First-principles data

| compound | space group | system | theory | result |
|---|---|---|---|---|
| rhombohedral LiSb(CO₃)₂ | R3̄ | gap: HSE06, wavelength: 589, thickness: 500 | r²SCAN with spin-orbit coupling, by independent particles and with the shift to HSE06's gap, at 589 nm | refractive index at 589 nm, if that lies below the direct gap with spin-orbit coupling 2.06; birefringence at 589 nm, if that lies below the direct gap with spin-orbit coupling 0.299 |
| orthorhombic Hf₃Pd₄Bi₄ | Amm2 | - | r²SCAN with spin-orbit coupling | spin splitting at the valence edge in r2SCAN 34 meV; Rashba coefficient of the valence edge in r2SCAN 0.33 eV Å; share of the valence edge's spins on one axis in r2SCAN 55 %; spin splitting at the conduction edge in r2SCAN 19 meV; Rashba coefficient of the conduction edge in r2SCAN 0.67 eV Å |
| tetragonal SrThSb | I4/mmm | - | r²SCAN+rVV10 | net magnetic moment 0.00 μB/atom |
| CoAlV2O8 | Cm | - | r2SCAN | net magnetic moment 0.00 μB/atom |
| monoclinic Ge₂ICl₃ | Cm | - | HSE06 | theoretical least direct gap 1.68 eV |
| tetragonal Ni₄Be₃ | P4/mmm | - | r2SCAN | volume 9.4 Å³/atom |
| tetragonal YScSe₄ | P4mm | - | r2SCAN | difference between the highest and the lowest plasma frequency in r2SCAN 6.31 eV |
| tetragonal RbLuO₂ | I4̄2d | - | r2SCAN | electronic permittivity 2.96; lowest optical vibration at Γ 63 cm⁻¹; highest vibration at Γ, with the longitudinal shift 695 cm⁻¹ |
| monoclinic Na₃TaO₄ | P2/c | - | r2SCAN | shear modulus 52 GPa; Young's modulus 129 GPa |
| cubic ThTaN₃ | Pm3̄m | - | r2SCAN | theoretical band gap 0.40 eV |
| tetragonal KAl(CN₂)₂ | I4/mcm | - | r2SCAN | density 1.84 g/cm³; cohesive energy 5.39 eV/atom |
| trigonal Mg₃Pd₃GeSb₂ | P3m1 | - | r2SCAN | formation energy -0.58 eV/atom |
| orthorhombic La₄O₄Se₃ | Amm2 | - | r2SCAN | electronic permittivity 7.14; lowest optical vibration at Γ 42 cm⁻¹; highest vibration at Γ, with the longitudinal shift 508 cm⁻¹; mean frequency of the polar vibrations 72 cm⁻¹ |
| rhombohedral LiNbWO₆ | R3 | - | DD-r²SCANH with spin-orbit coupling | theoretical band gap 4.89 eV |
| trigonal Ba₃Ti₃O₆(BO₃)₂ | P31m | without spin polarization | r2SCAN | density 4.95 g/cm³; cohesive energy 6.55 eV/atom |
| trigonal Hg₂AuNbF₆ | P3̄1m | - | r2SCAN | least plasma energy over polarisations 0.07 eV; share of sunlight that a flat surface absorbs 41 %; plasmonic quality −ε1/ε2 at 633 nm 6.04; reflectance at 633 nm 65 %; transmittance of daylight through a film 10 nm thick 91 % |
| monoclinic Rb₄Sb₂O₅ | P2₁/m | - | r²SCAN+rVV10 | density 4.43 g/cm³; energy above competing phases -11 meV/atom; cohesive energy 3.80 eV/atom |
| Hf2ZrN | Cmmm | - | r²SCAN, from the optical spectrum | plasma energy of the free electrons 3.74 eV |
| monoclinic CsRbBr₅Cl | P2₁ | - | r²SCAN+rVV10 | density 3.72 g/cm³; energy above competing phases 25 meV/atom; cohesive energy 2.41 eV/atom |
| rhombohedral Sr₃Au₄ | R3̄ | - | PBEsol | theoretical band gap 0.00 eV |
| trigonal NaBi₃S₂ | P3̄m1 | - | r2SCAN | volume 27.5 Å³/atom |
| Li2Be2SbAs | P3m1 | - | r2SCAN | density 4.17 g/cm³; energy above competing phases 51 meV/atom; cohesive energy 3.11 eV/atom |
| tetragonal La₂Ge₂Br | I4₁/amd | - | r²SCAN+rVV10 | volume 28.6 Å³/atom |
| tetragonal NaPdH₂ | P4/mmm | - | PBEsol | net magnetic moment 0.00 μB/atom |
| monoclinic NbW₂Al₈ | C2/m | - | PBE | volume 15.5 Å³/atom |
| KCd2AlO4 | I-42m | - | r2SCAN | volume 14.4 Å³/atom |
| rhombohedral Ca₂BiI | R3̄m | - | a learned potential, harmonic, on a structure that the potential relaxed and DFT didn't | lowest optical phonon at Γ (negative if imaginary) by a learned potential 44 cm⁻¹; highest phonon at Γ without the LO shift by a learned potential 203 cm⁻¹; lowest phonon among the waves that double the cell (negative if imaginary) by a learned potential 28 cm⁻¹; most imaginary phonon (negative, or 0 if there is none) by a learned potential 0 cm⁻¹; top of the phonon spectrum by a learned potential 213 cm⁻¹; mean phonon frequency by a learned potential 107 cm⁻¹ |
| monoclinic ZnAl₂As₄ | P2₁ | - | r2SCAN | net magnetic moment 0.00 μB/atom |
| T2-Ta₅SiB₂ | - | - | r2SCAN | formation energy -0.74 eV/atom |
| orthorhombic Zr(CN₂)₂ | Pbcn | - | r²SCAN+D4 | volume 15.3 Å³/atom |
| rhombohedral Ba₃Zn₂As₂O₂ | R3̄m | - | G0W0@r²SCAN (with r²SCAN's spin-orbit coupling added) | theoretical least direct gap by G0W0 with spin-orbit coupling 1.54 eV; theoretical excess of the least direct gap over the band gap by G0W0 with spin-orbit coupling 0.01 eV |
| tetragonal YbCu₂Si₂ | I4/mmm | - | r2SCAN | density 7.63 g/cm³; cohesive energy 4.37 eV/atom; states at Fermi level 0.52 per eV per atom |